Calculated properties

Q: What does DFT-r2SCAN give for the (112) face of Pd₇InGe₂ [I4/mmm]?
A: The work function is 4.58 eV.

Q: What does DFT-r2SCAN give for Ti₂ZnN [Cmcm]?
A: The shear modulus is 111 GPa and the Young's modulus is 273 GPa.

Q: What does DFT-r2SCAN give for platinum(II) sulfate [C2/c]?
A: The computed band gap is 2.23 eV.

Task: estimate the DFT-r2SCAN result for CaTi₂N₃ [P3̄m1].
Answer: computed band gap 0.00 eV

Task: estimate the the study of doping limits (r2SCAN, against HSE06's band edges) result for barium zinc oxide [P3₁21].
Answer: p-type doping limit above the valence-band top 0.45 eV

Task: estimate the DFT-HSE06 result for melilite-type Ca₂ZnSi₂O₇.
Answer: computed least direct gap 6.26 eV

Q: What does DFT-PBEsol give for the point defect Oᵢ in L12 titanium trialuminide?
A: The binding energy of one added O atom is 2.82 eV, the volume that one added O atom takes up is 12.0 Å³ and the change of the cell's net moment with one O atom added is 0.00 μB.

Q: What does DFT-r2SCAN give for the (100) surface of Cu2InSe2S [C2/m]?
A: The surface energy is 0.24 J/m².

Q: What does r2SCAN+U give for the (011̄5) face of Mn₂FeCr₃O₈ [R3̄m] (remark: may be polar)?
A: The surface energy is 1.69 J/m².

Task: estimate the DFT-r2SCAN result for Hf₂ZrN [Cmmm].
Answer: net moment 0.00 μB per atom

Task: estimate the r2SCAN, against HSE06's band edges result for the point defect Mn_Ga in IGZO [R3m].
Answer: defect's donor level, below the conduction-band bottom 1.97 eV, defect's deepest level, from the nearer band edge 1.04 eV, peak of the defect's emission 0.99 eV and defect's classical barrier to capture 0.25 eV

Task: estimate the r2SCAN+rVV10 result for the (123) face of Ca₃Pd₂Al₉ [Immm].
Answer: surface energy 1.25 J/m²